First-principles data

Task: estimate the r²SCAN+rVV10 result for a 5-layer stack of WS2 in AbA BaB AcA CaC AcA stacking (stacking listed bottom to top, anions in uppercase) (remark: not checked against measurements).
Answer: interlayer binding energy per interface 22.63 meV Å⁻², Δφ (electrostatic potential in vacuum, above minus below) -55.6 mV and vertical 2D polarization (up is positive) -0.492 pC/m

Q: What does LDA give for a 5-layer stack of BN in Ab Ba Cb Ba Ab stacking (stacking listed bottom to top, anions in uppercase) (remark: not checked against measurements; the LDA lacks long-range dispersion)?
A: The interlayer binding energy per interface is 10.14 meV Å⁻².

Task: estimate the r²SCAN+rVV10 result for a bilayer of PtSSe (S-Pt-Se from the bottom) on H-MoTe2 sliding from AbA BaC to AbA CbA stacking (sites lettered from the bottom, anions in capitals, strained to a common lattice) (remark: not checked against measurements).
Answer: areal interlayer binding energy with AbA BaC stacking order 20.88 meV Å⁻², sliding energy barrier from AbA BaC stacking 23.97 meV per unit cell, sliding energy barrier per unit area from AbA BaC stacking 2.171 meV Å⁻², sliding barrier (out of AbA CbA stacking) 16.11 meV per unit cell and max. interlayer shear stress (initial stacking AbA BaC) 470 MPa

Q: What does LDA give for a 4-layer-thick MoS2 film with an AbA–CaC–AcA–CaC stacking pattern (stacking listed bottom to top, anions in uppercase) (remark: not checked against measurements; the LDA lacks long-range dispersion)?
A: The interlayer binding energy per interface is 12.81 meV Å⁻².